DFT results

* La2BiAl3O9 (P-3m1): r²SCAN+rVV10 (remark: doubtful) CBM effective mass 0.45 m0
* CdAl2O4 (Pnma): GGA-PBE E_f -2.35 eV/atom [measured: CdAl2O4 (phase not stated): formation enthalpy = -458.8 kcal/mol (298 K)]